With MEAM (force field), we obtain for PtCu2 in C2/m (+2% biaxial strain parallel to (001)) a volume of 13.2 Å³/atom. With r²SCAN, we obtain for SiGe5N8 in Pm (+1.5% biaxial strain parallel to (010)) a volume of 12.3 Å³/atom. Calculations on La3ScO6 in Cm (constrained to the La3YO6 lattice) with PBE yield a mean distance to the nearest neighbour of 2.271 Å and a mean distance from the Sc site to its 7 nearest neighbours of 2.510 Å. With LDA, we obtain for GeSi11 in C2 (+2.25% [100]/[010] shear strain) an energy relative to the unstrained cell of 2.371 meV/atom and a shear stress of 1.687 GPa. With PBEsol, we obtain for AlInGa2S6 in R3 (+3.6% [0001]/[1-100] shear strain) a mean distance to the nearest neighbour of 2.388 Å, a shortest distance from Ga to its first shell of neighbours of 2.360 Å and a longest distance from Ga to its first shell of neighbours of 2.686 Å. Calculations on BaSrAl8 in Cmmm (+0.8% uniaxial strain along [100]) with SevenNet-0 (machine-learned potential) yield a volume of 23.2 Å³/atom. Calculations on Mg6S3SeTe2 in Pmm2 with LDA (remark: doubtful) yield a hole mass (harmonic mean over directions) of 0.666 m_e. With PBE, we obtain for a sheet of WMoO6 (-0.75% biaxial strain in its plane) an energy relative to the unstrained cell of 1.682 meV/atom and a mean in-plane stress, positive in tension of -1.588 N/m. With PBE+D3(BJ), we obtain for InGa5As6 in P3m1 (-2% [0001] uniaxial strain) an energy relative to the unstrained cell of 3.803 meV/atom and a uniaxial stress, positive in tension of -2.583 GPa. With PBE, we obtain for LaScO3 in P3m1 (remark: without LO-TO splitting) a top optical phonon of 566 cm-1. Calculations on α-quartz SiO2 in P3221 with PBEsol yield an energy relative to the Ima2 structure of -3.62 meV/atom. With r²SCAN, we obtain for palladium dioxide (PdO2) in Fm-3m a density of states within about 0.2 eV of the Fermi level of 0.603 states/eV per atom and a mean Fermi velocity of 4.033 10⁵ m/s. With MACE-MPA-0 (machine-learned potential), we obtain for TiWAl2 in Pmmm (remark: without LO-TO splitting) a top optical phonon of 360 cm-1. Calculations on CaHf2O5 in Cmcm (-0.75% biaxial strain in the (001) plane) with LDA yield an energy relative to the unstrained cell of 1.719 meV/atom and a mean in-plane stress, positive in tension of -2.435 GPa. With PBE, we obtain for InGaAs2 in Cm (-1.2% [100] uniaxial strain) a volume of 26.5 Å³/atom. With PBE, we obtain for GeSi3 in Cm a mean electron mass of 0.25 m_e.